HSE06 run on YScS₃ (Fddd) finished: theoretical band gap Eg = 2.40 eV
HSEsol run on Sr₂ZnO₂Br₂ (P3̄m1) finished: theoretical band gap Eg = 3.06 eV